Computed values

Calculations on Hf(NO3)4 adsorbed on a full inhibitor layer of acetylacetone (enol) (bound by Hacac + NH2* → C5H7O2* + NH3; 3.4 per nm²) on amorphous Si3N4 with surface densities of 4.3 NH2 and 4.3 NH per nm² (1.16 nm² cell) with transition-state theory on rev-vdW-DF2//r2SCAN+rVV10 (remark: not checked against measurements; one patch of a glass that a learned potential made; the slab has a lower form; with estimated vibrations) yield an activation energy of non-dissociative desorption at 250 °C (Arrhenius) of 1.36 eV, a log10(k_des/s⁻¹) for molecular desorption at 150 °C of 4.3, a log10(k_des/s⁻¹) for molecular desorption at 250 °C of 7.4 and a log10(k_des/s⁻¹) for molecular desorption at 350 °C of 9.5.
Calculations on isopropanol adsorbed on bare TiN(100) (1.16 nm² cell) with transition-state theory on rev-vdW-DF2//r2SCAN+rVV10 (remark: not checked against measurements; its electronic state is in doubt) yield an activation energy of non-dissociative desorption at 250 °C (Arrhenius) of 0.71 eV, a log10(k_des/s⁻¹) for molecular desorption at 150 °C of 8.3, a log10(k_des/s⁻¹) for molecular desorption at 250 °C of 9.9, a log10(k_des/s⁻¹) for molecular desorption at 350 °C of 11.0 and a log10(k_des/s⁻¹) for molecular desorption at 450 °C of 11.7.
With transition-state theory on optB88-vdW//r2SCAN+rVV10, we obtain for ZrCl4 adsorbed on amorphous SiO2 film surface with an areal OH density of 4.1/nm² (1.45 nm² cell) (remark: not checked against measurements; one patch of a glass that a learned potential made; the slab has a lower form) an activation energy of non-dissociative desorption at 250 °C (Arrhenius) of 1.17 eV, a log10(k_des/s⁻¹) for molecular desorption at 150 °C of 3.4, a log10(k_des/s⁻¹) for molecular desorption at 250 °C of 6.1, a log10(k_des/s⁻¹) for molecular desorption at 350 °C of 7.9 and a log10(k_des/s⁻¹) for molecular desorption at 450 °C of 9.2.
With transition-state theory on optB88-vdW//r2SCAN+rVV10, we obtain for isopropoxodimethylaluminium adsorbed on a full inhibitor layer of (dimethylamino)trimethylsilane (bound by SiMe3(NMe2) → SiC5H14N* + ½ H2; 2.0 per nm²) on bare W(110) (1.48 nm² cell) (remark: not checked against measurements; with estimated vibrations) an activation energy of non-dissociative desorption at 250 °C (Arrhenius) of 0.57 eV, a log10(k_des/s⁻¹) for molecular desorption at 150 °C of 10.8, a log10(k_des/s⁻¹) for molecular desorption at 250 °C of 12.1 and a log10(k_des/s⁻¹) for molecular desorption at 350 °C of 13.0.
With transition-state theory on rev-vdW-DF2//r2SCAN+rVV10, we obtain for methanethiol adsorbed on bare copper(111) (0.88 nm² cell) (remark: this method missed its lab check on desorption) an activation energy of non-dissociative desorption at 250 °C (Arrhenius) of 0.58 eV, a log10(k_des/s⁻¹) for molecular desorption at 150 °C of 9.0, a log10(k_des/s⁻¹) for molecular desorption at 250 °C of 10.3, a log10(k_des/s⁻¹) for molecular desorption at 350 °C of 11.2 and a log10(k_des/s⁻¹) for molecular desorption at 450 °C of 11.8.
With transition-state theory on r2SCAN+rVV10, we obtain for (ethylcyclopentadienyl)(pyrrolyl)ruthenium adsorbed on a full inhibitor layer of butanethiol (bound by BuSH → C4H9S* + ½ H2; 5.7 per nm²), less one molecule per cell, on bare Ru(0001) (1.57 nm² cell) (remark: not checked against measurements; with estimated vibrations) an activation energy of non-dissociative desorption at 250 °C (Arrhenius) of 0.53 eV, a log10 A (s⁻¹), molecular desorption, 250 °C of 18.0, a log10(k_des/s⁻¹) for molecular desorption at 150 °C of 11.6 and a log10(k_des/s⁻¹) for molecular desorption at 250 °C of 12.8.
With transition-state theory on rev-vdW-DF2//r2SCAN+rVV10, we obtain for bis(ethylcyclopentadienyl)ruthenium adsorbed on a full inhibitor layer of 3-hexyne (bound by hexyne → C6H9* + ½ H2; 3.3 per nm²) on bare molybdenum(110) (1.54 nm² cell) (remark: not checked against measurements; with estimated vibrations) an activation energy of non-dissociative desorption at 250 °C (Arrhenius) of 0.59 eV, a log10(k_des/s⁻¹) for molecular desorption at 150 °C of 11.2 and a log10(k_des/s⁻¹) for molecular desorption at 250 °C of 12.6.
With transition-state theory on HSE06-D3(BJ)//r2SCAN+rVV10, we obtain for tetrakis(dimethylamido)hafnium adsorbed on a full inhibitor layer of trimethoxy(propyl)silane (bound by Si(nPr)(OMe)3 + H* → SiC5H13O2* + CH4O; 2.5 per nm²), less one molecule per cell, on amorphous HfO2 film surface with an areal OH density of 6.7/nm² (1.19 nm² cell) (remark: not checked against measurements; one patch of a glass that a learned potential made; with estimated vibrations) an activation energy of non-dissociative desorption at 250 °C (Arrhenius) of 0.90 eV, a log10(k_des/s⁻¹) for molecular desorption at 150 °C of 8.3, a log10(k_des/s⁻¹) for molecular desorption at 250 °C of 10.4 and a log10(k_des/s⁻¹) for molecular desorption at 350 °C of 11.8.
Calculations on butanoic acid adsorbed on amorphous Al2O3 film surface with an areal OH density of 7.2/nm² (1.11 nm² cell) with transition-state theory on optB88-vdW//r2SCAN+rVV10 (remark: not checked against measurements; one patch of a glass that a learned potential made; the slab has a lower form) yield an activation energy of non-dissociative desorption at 250 °C (Arrhenius) of 1.50 eV, a log10(k_des/s⁻¹) for molecular desorption at 150 °C of 0.9, a log10(k_des/s⁻¹) for molecular desorption at 250 °C of 4.3, a log10(k_des/s⁻¹) for molecular desorption at 350 °C of 6.7 and a log10(k_des/s⁻¹) for molecular desorption at 450 °C of 8.3.
Calculations on MoCl5 adsorbed on a full inhibitor layer of bis(dimethylamino)dimethylsilane (bound by SiMe2(NMe2)2 + H* → SiC4H12N* + C2H7N; 2.0 per nm²), less one molecule per cell, on amorphous TiO2 film surface with an areal OH density of 4.1/nm² (1.46 nm² cell) with transition-state theory on rev-vdW-DF2//r2SCAN+rVV10 (remark: not checked against measurements; one patch of a glass that a learned potential made; with estimated vibrations) yield an activation energy of non-dissociative desorption at 400 °C (Arrhenius) of 1.26 eV, a log10(k_des/s⁻¹) for molecular desorption at 250 °C of 5.6, a log10(k_des/s⁻¹) for molecular desorption at 400 °C of 8.3 and a log10(k_des/s⁻¹) for molecular desorption at 550 °C of 10.0.
With transition-state theory on rev-vdW-DF2//r2SCAN+rVV10, we obtain for bis(2,4-dimethylpentadienyl)ruthenium adsorbed on AlN(0001) surface terminated by NH2 on three quarters of the top Al and by NH3 on the remaining quarter (1.00 nm² cell) (remark: not checked against measurements; the polar slab has an unscreened field) an activation energy of non-dissociative desorption at 250 °C (Arrhenius) of 0.51 eV, a log10(k_des/s⁻¹) for molecular desorption at 150 °C of 11.3 and a log10(k_des/s⁻¹) for molecular desorption at 250 °C of 12.5.
With transition-state theory on HSE06-D3(BJ)//r2SCAN+rVV10, we obtain for bis(ethylcyclopentadienyl)ruthenium adsorbed on a full inhibitor layer of acetylacetone (enol) (bound by Hacac + OH* → C5H7O2* + H2O; 3.0 per nm²), less one molecule per cell, on hydroxylated m-ZrO2(-111) surface (4.5 bridging OH/nm²) (1.33 nm² cell) (remark: not checked against measurements; the reference layer relaxed to a lower form; with estimated vibrations) an activation energy of non-dissociative desorption at 250 °C (Arrhenius) of 1.02 eV, a log10(k_des/s⁻¹) for molecular desorption at 150 °C of 6.0, a log10(k_des/s⁻¹) for molecular desorption at 250 °C of 8.4 and a log10(k_des/s⁻¹) for molecular desorption at 350 °C of 10.0.
With transition-state theory on rev-vdW-DF2//r2SCAN+rVV10, we obtain for MoCl5 adsorbed on amorphous Ta2O5 with 4.7 OH per nm² (1.27 nm² cell) (remark: not checked against measurements; includes a surface proton's move; one patch of a glass that a learned potential made; the slab has a lower form) an activation energy of non-dissociative desorption at 250 °C (Arrhenius) of 2.16 eV, a log10(k_des/s⁻¹) for molecular desorption at 150 °C of -7.7, a log10(k_des/s⁻¹) for molecular desorption at 250 °C of -2.7, a log10(k_des/s⁻¹) for molecular desorption at 350 °C of 0.6 and a log10(k_des/s⁻¹) for molecular desorption at 450 °C of 3.0.
Calculations on SnCl4 adsorbed on amorphous Si2N2O slab bearing NH2 (1.7 nm⁻²), OH (3.4 nm⁻²) and NH (3.4 nm⁻²) (1.18 nm² cell) with transition-state theory on optB88-vdW//r2SCAN+rVV10 (remark: not checked against measurements; one patch of a glass that a learned potential made; the slab has a lower form) yield an activation energy of non-dissociative desorption at 250 °C (Arrhenius) of 1.16 eV, a log10(k_des/s⁻¹) for molecular desorption at 150 °C of 4.6, a log10(k_des/s⁻¹) for molecular desorption at 250 °C of 7.2, a log10(k_des/s⁻¹) for molecular desorption at 350 °C of 9.0 and a log10(k_des/s⁻¹) for molecular desorption at 450 °C of 10.3.
Calculations on tricarbonyl(trimethylenemethane)ruthenium adsorbed on a full inhibitor layer of butanal (bound by butanal → C4H7O* + H*; 3.8 per nm²), less one molecule per cell, on clean C54-TiSi2(001) (1.57 nm² cell) with transition-state theory on rev-vdW-DF2//r2SCAN+rVV10 (remark: not checked against measurements; the inhibitors move aside, over an unknown barrier; the slab has a lower form; with estimated vibrations) yield an activation energy of non-dissociative desorption at 250 °C (Arrhenius) of 0.59 eV, a log10(k_des/s⁻¹) for molecular desorption at 150 °C of 10.5, a log10(k_des/s⁻¹) for molecular desorption at 250 °C of 11.9 and a log10(k_des/s⁻¹) for molecular desorption at 350 °C of 12.8.